γ-tungsten trioxide, +2.4% isotropic strain within the (100) plane by DFT (PBEsol) (remark: doubtful: the result may have an error that comes from the set-up or the analysis) -> maximum first-shell O–neighbour separation r_max 2.053 angstrom